Calculated properties

## ferric arsenate (FeAsO<sub>4</sub>) [I-4, tetragonal]
r2SCAN+U results
electron effective mass m*: 8.30 m_e

## C<sub>26</sub>H<sub>20</sub>N<sub>2</sub>O<sub>2</sub>S<sub>4</sub> [P-1, triclinic]
r2SCAN+rVV10 results
electron effective mass m*: 6.50 m_e

## tetragonal CsPb<sub>2</sub>Br<sub>5</sub>
r2SCAN+rVV10 results
electron effective mass m*: 0.53 m_e

## K2PrBiS4 [P2/m]
r2SCAN+rVV10 results
electron effective mass m*: 0.47 m_e